{"formula": "AsPdY", "sg": "Pnma, #62", "case": "hole transport", "xc": "r²SCAN + SOC", "remark": "The undoped crystal's own electrons and holes change the coefficient by 10 μV/K or more up to 10¹⁹ per cm³ at 300 K, up to 10²⁰ at 600 K and up to 10²⁰ at 900 K, and the second set's often at heavier doping and lower temperature too. Those values, of which some even have their sign reversed, hang on the gap, and on giving electrons and holes the same relaxation time. r2SCAN can close a real gap. HSE06 gives these bands a gap of 0.02 eV", "maximum power factor per unit relaxation time (PF/τ) at 300 K [×10¹⁰ W/(m K² s)]": 5.5, "maximum power factor per unit relaxation time (PF/τ) at 600 K [×10¹⁰ W/(m K² s)]": 6.1, "maximum power factor per unit relaxation time (PF/τ) at 900 K [×10¹⁰ W/(m K² s)]": 8.5}
{"formula": "Zr3O3N2", "sg": "Cm", "case": "electrons", "xc": "r²SCAN + SOC", "maximum power factor per unit relaxation time (PF/τ) at 300 K [×10¹⁰ W/(m K² s)]": 9.6, "maximum power factor per unit relaxation time (PF/τ) at 600 K [×10¹⁰ W/(m K² s)]": 20, "maximum power factor per unit relaxation time (PF/τ) at 900 K [×10¹⁰ W/(m K² s)]": 28}
{"formula": "C6H12MgO14P2", "sg": "P-1", "case": "holes", "xc": "r²SCAN + SOC", "remark": "The holes are so heavy that they may hop rather than move in bands, which the calculation assumes", "maximum power factor per unit relaxation time (PF/τ) at 300 K [×10¹⁰ W/(m K² s)]": 4.8, "maximum power factor per unit relaxation time (PF/τ) at 600 K [×10¹⁰ W/(m K² s)]": 5.6, "maximum power factor per unit relaxation time (PF/τ) at 900 K [×10¹⁰ W/(m K² s)]": 4.8}
{"formula": "B2O5Sr2", "sg": "P21/c, #14", "case": "CB electrons", "xc": "HSE06 + SOC", "maximum power factor per unit relaxation time (PF/τ) at 300 K [×10¹⁰ W/(m K² s)]": 3.0, "maximum power factor per unit relaxation time (PF/τ) at 600 K [×10¹⁰ W/(m K² s)]": 8.3, "maximum power factor per unit relaxation time (PF/τ) at 900 K [×10¹⁰ W/(m K² s)]": 15}
{"formula": "GeSi7", "sg": "P-43m, #215", "case": "hole transport", "xc": "HSE06 + SOC", "maximum power factor per unit relaxation time (PF/τ) at 300 K [×10¹⁰ W/(m K² s)]": 14, "maximum power factor per unit relaxation time (PF/τ) at 600 K [×10¹⁰ W/(m K² s)]": 41, "maximum power factor per unit relaxation time (PF/τ) at 900 K [×10¹⁰ W/(m K² s)]": 73}
{"formula": "Bi2BrO4Y", "sg": "P4/mmm, #123", "case": "hole transport", "xc": "r²SCAN + SOC", "maximum S²σ/τ at 300 K for abs(S) ≥ 100 μV/K [×10¹⁰ W/(m K² s)]": 12}
{"formula": "hexagonal H3HoO3", "case": "CB electrons", "xc": "HSE06", "maximum power factor per unit relaxation time (PF/τ) at 300 K [×10¹⁰ W/(m K² s)]": 3.0, "maximum power factor per unit relaxation time (PF/τ) at 600 K [×10¹⁰ W/(m K² s)]": 8.2, "maximum power factor per unit relaxation time (PF/τ) at 900 K [×10¹⁰ W/(m K² s)]": 14}
{"formula": "In3S6Sb", "sg": "P21/m, #11", "case": "CB electrons", "xc": "HSE06 + SOC", "maximum power factor per unit relaxation time (PF/τ) at 300 K [×10¹⁰ W/(m K² s)]": 11, "maximum power factor per unit relaxation time (PF/τ) at 600 K [×10¹⁰ W/(m K² s)]": 22, "maximum power factor per unit relaxation time (PF/τ) at 900 K [×10¹⁰ W/(m K² s)]": 35}